At the RPBE//rev-vdW-DF2 level, the elementary step CH3O* + * → CH3* + O* on Ru(10-15) (remark: not checked against measurements) shows a reaction energy (each species adsorbed separately) of -0.86 eV.